When CsHS (space group P2$_1$/m, No. 11) is calculated with PET-MAD-S 1.6+D3(BJ) (machine-learned potential), the wavenumber of the lowest-lying optical phonon at the Brillouin zone centre (negative if imaginary) is 28.71 1/cm.

We ran DFT-PBEsol on NiCuIn$_4$ (space group P4/mmm, No. 123) and found that its wavenumber of the lowest-lying optical phonon at the Brillouin zone centre (negative if imaginary) is 74.49 1/cm, its ab-plane electron-phonon resistivity at 300 K is 4.918 μΩ-cm, its e-ph resistivity at 300 K (I ∥ c) is 5.519 μΩ-cm, its EPC constant λ is 0.259 and its conduction-electron mean free path at 300 K is 19.80 nm.